First-principles data

## slab model of the orthorhombic Pca21 ZrO2 (001) surface (free-standing, 2 cation layers), uncapped film with its in-plane lattice relaxed, polar direction c, areas of the unrelaxed cut, sides named by that cut's polarization
r2SCAN+rVV10 results
remark: not checked against measurements; the film left that phase as it relaxed, and what it became depends on the search
slab energy in excess of the bulk crystal divided by the total area of both surfaces: 0.983 J m⁻²
E − E(bulk monoclinic P21/c): 853.5 meV per cation
vacuum level step across the film (positive-polarization side minus negative-polarization side): 0.00 eV